Crystal	Case	Theory	Remark	Result
TiAl contact on AlGaSb2(110)	-	r2SCAN with HSE06 band edges	this method failed a lab check: a barrier's change between two contacts on one III–V crystal; this method failed a lab check: a barrier's change between two nitrides or other such compounds on Si or Ge	E_c − E_F at the interface 0.41 eV; E_F − E_v at the interface 0.44 eV
film of Fm-3m BaF2(111) on Fm-3m HfN(100)	-	r2SCAN+rVV10	this method missed its lab check	static dielectric constant ε_⊥ of the film perpendicular to its plane 7.42
film of Fm-3m Ca(111) on P-3m1 CaCd2P2(0001)	-	r2SCAN+rVV10	-	closest atomic contact across the interface 2.71 Å; interface dipole potential step ΔV -0.64 eV
interfacial nitrogen impurity on silicon lattice sites, Er3Si5(11-21) on Si(001)	1.69×10¹⁴ atoms/cm²	DFT (r2SCAN)	another sort of site lies lower; a lone dopant may differ; an idealized interface; this method failed its lab check	electron injection barrier at the contact 0.55 eV; hole barrier height 0.23 eV